We ran r²SCAN on NiPtSn₂ [P3̄m1] and found that its bulk modulus B is 134 GPa.

When LiCuAl₂S₄ [I4̄] is calculated with r²SCAN, the E_form is -1.2 eV atom⁻¹.